When Ag2Ga2SSe3 (C2, monoclinic) is calculated with hybrid DFT (HSE06), the calculated lowest direct bandgap is 1.589 eV. When Cs2SnTe4Zn2 (C2/m, monoclinic) is calculated with HISS, the calculated lowest direct bandgap is 1.609 eV and the directionally averaged hole effective mass (harmonic mean) is 0.706 m_e. When Sn2O3 (R-3) (-1.2% biaxial strain in the (0001) plane) is calculated with r2SCAN+rVV10, the calculated lowest direct bandgap is 2.981 eV. When F6MgZn2 (P-31m, trigonal) is calculated with hybrid DFT (HSE06), the calculated lowest direct bandgap is 7.367 eV. We ran r2SCAN+rVV10 on Cd3MgSe6Zn2 (P3m1, trigonal) and found that its calculated lowest direct bandgap is 1.349 eV. When Br2Li5N (Immm, orthorhombic) (at 8 GPa) is calculated with HISS, the calculated lowest direct bandgap is 4.063 eV. We ran GLLB-SC on ordered Si0.5Ge0.5 (P21, monoclinic) (-1% uniaxial strain along [100]) and found that its calculated lowest direct bandgap is 1.412 eV. We ran hybrid DFT (HSE06) on LiRhSnZr (F-43m, cubic) (-2.25% biaxial strain in the (001) plane, other dimensions held) and found that its calculated lowest direct bandgap is 2.446 eV.